Simulation summary

HSE06 run on wurtzite GaN, Al–Mg complex (Al_Ga–Mg_Ga) finished: net spin magnetic moment ms at defect charge 0 = 1 Bohr magnetons, net spin magnetic moment ms at defect charge -1 = 0 Bohr magnetons
r2SCAN+rVV10 run on C12H8MnN4S2(010) surface (space group C2/c, No. 15), terminated by 4 H (out of MnH4S2) over 2 C, 2 C, 2 C, 2 C, 2 H, C2N2, 2 H, MnS2 (out of MnH4S2) and 2 C, from the bulk band edges finished: IP = 2.8 eV
r2SCAN+rVV10 with HSE06 band edges run on CdZn4Te4S (space group Imm2, No. 44), Zn vacancy (V_Zn), Wyckoff 4d, x = 0, y = 0.2, z = 0.05 (remark: further charges may be stable) finished: (0/2+) defect level above the top of the valence band = 0.03 eV, (0/2+) defect level below the bottom of the conduction band = 1.98 eV, (-/0) defect level above the top of the valence band = 0.20 eV, (-/0) defect level below the bottom of the conduction band = 1.81 eV, (2-/-) defect level above the top of the valence band = 0.50 eV, (2-/-) defect level below the bottom of the conduction band = 1.51 eV
HSE06 run on barytocalcite BaCa(CO3)2(001) surface, terminated by O over C, from the bulk band edges finished: electron affinity χ = 1.0 eV
r2SCAN run on zinc-blende GaAs (space group F-43m), Be on Ga's site next to a vacancy of Ga (remark: Be_Ga–v_Ga can rearrange into a lower defect) finished: (2-/-) defect level above the top of the valence band = 0.27 eV, (3-/2-) defect level above the top of the valence band = 0.51 eV, (4-/3-) defect level above the top of the valence band = 1.04 eV
r2SCAN+rVV10 run on SrBi2Te4 (space group R-3m, No. 166) finished: E_exf per unit area = 18.2 meV/Å², exfoliation energy E_exf = 45 meV/atom, single-layer ionization energy (IE) = 5.84 eV
HSE06 run on Ba4Zr3TiO12(001) surface (space group P4/mmm, No. 123), terminated by BaO over TiO2, from the bulk band edges finished: IP = 4.1 eV
r2SCAN+rVV10 run on C5H4N2O5Pb (space group P21/c), (10-1) surface, ending in H (out of CHN) over half a plane of Pb2H2O2, CN (out of CHN) and H2O2 finished: specific surface energy = 0.3 J m⁻²
r2SCAN run on CaAu2(101) surface (space group Imma, No. 74), terminated by 2 Au over Ca finished: outward relaxation of surface Au atoms relative to the slab center = -0.03 Å
r2SCAN+U+rVV10 run on MoO(PO4) (space group P4/n, No. 85), neutral P vacancy (V_P), P-rich growth conditions finished: ΔEf without atomic relaxation = 13.48 eV, Δμ_tot = -5 Bohr magnetons
r2SCAN with HSE06 band edges run on Zn8Se7S (space group F-43m, No. 216), antisite Se on the S sublattice (Se_S), Δμ at the growth limit of lowest defect ΔHf (remark: Its formation energy is below zero at every Fermi level, so either the crystal takes up this defect in bulk, or a competing phase that would limit it isn't listed) finished: defect formation energy at the valence band maximum (q = 0) = -0.14 eV
r2SCAN run on BaMoO3(SeO3) (space group P2_1/c, No. 14), (010) surface, terminated by a half-occupied layer of O over O, Mo, a half-occupied layer of O and Se, from the bulk band edges finished: electron affinity χ = 4.6 eV
r2SCAN+rVV10 with HSE06 band edges run on C21H14BrClN2 (space group P-1), O on Cl's site, in equilibrium with the phases into which the crystal would decompose finished: formation energy (EF = Eg/2) = 0.58 eV
HSE06 run on LiPrO2 (space group P2_1/c, No. 14), C replacing O (C_O), at (0.41, 0.24, 0.98) on a 4e lattice site (remark: further charges may be stable; 4f levels left out) finished: (3+/4+) defect level above the top of the valence band = 2.38 eV, (3+/4+) defect level below the bottom of the conduction band = 2.58 eV, (2+/3+) defect level above the top of the valence band = 2.52 eV, (2+/3+) defect level below the bottom of the conduction band = 2.44 eV, (0/2+) defect level above the top of the valence band = 2.67 eV, (0/2+) defect level below the bottom of the conduction band = 2.29 eV
r2SCAN+rVV10 with HSE06 band edges run on orthorhombic SiS2, B replacing Si (B_Si) (remark: further charges may be stable) finished: 0–0 transition energy for electron capture starting from charge state 0 = 2.57 eV, relaxation energy for electron capture in charge state 0 = 0.17 eV, photoluminescence peak energy for radiative recombination of a conduction-band electron with the defect in charge state 0 = 2.40 eV, emission FWHM at 300 K for electron capture in charge state 0 = 0.22 eV
r2SCAN run on Ni3GeS4(111) surface (space group C2, No. 5), terminated by 2 Ni over Ge, from the bulk band edges finished: IP = 4.7 eV
r2SCAN run on Sc4MgGa5 (space group P4/mmm, No. 123), neutral Ga vacancy (V_Ga), Wyckoff site 2h, x = 0.5, y = 0.5, z = 0.1, gallium-rich growth finished: ΔEf without atomic relaxation = 1.05 eV
r2SCAN+U run on CoNb2O6 (space group Pbcn), (010) surface, ending in 6 O over Co, from the bulk band edges finished: IP = 7.5 eV
r2SCAN run on Ca2V2O7(100) surface (space group P-1, No. 2), terminated by O over O and O finished: position of filled surface states above the valence band edge = 0.30 eV, tensile surface stress τ averaged over in-plane directions = 1.2 N/m
HSE06 run on wurtzite-derived ZnSiN2, Cr replacing Zn (Cr_Zn) finished: (+/2+) defect level above the top of the valence band = 0.72 eV, (+/2+) defect level below the bottom of the conduction band = 4.11 eV, (0/+) defect level above the top of the valence band = 2.22 eV, (0/+) defect level below the bottom of the conduction band = 2.61 eV, (-/0) defect level above the top of the valence band = 4.00 eV, (-/0) defect level below the bottom of the conduction band = 0.83 eV
r2SCAN+rVV10 run on Ag3AsSe4 (space group Pmn21), self-trapped electron (remark: no self-trapped carrier was found) finished: self-trapping energy = 0.00 eV
r2SCAN run on CuAuSn (space group I4/mmm, No. 139), neutral Sn vacancy (V_Sn), Sn-rich growth conditions (remark: ends as Au on Sn's site beside a vacancy of Au) finished: defect formation energy = 1.1 eV
r2SCAN run on CrH2(110) surface (space group I4/mmm, No. 139), terminated by a half-occupied layer of H over Cr finished: work function = 5.1 eV
HSE06 run on CuPt-ordered Ga2AsP (space group R3m), interstitial As finished: (0/+) defect level above the top of the valence band = 0.97 eV, (0/+) defect level below the bottom of the conduction band = 0.88 eV, (-/0) defect level above the top of the valence band = 1.08 eV, (-/0) defect level below the bottom of the conduction band = 0.78 eV